Task: estimate the vdW-DF-C09 result for Hf3IrAu2Al3 in P-62m (at 4 GPa).
Answer: density of states within about 0.2 eV of the Fermi energy 0.492 states/eV per atom

Task: estimate the PBEsol+D3(BJ) result for ordered Al2Sn0.5Si0.5Se in No. 82 (remark: doubtful: it includes the strain energy of another functional's geometry).
Answer: ΔEf -0.2 eV per atom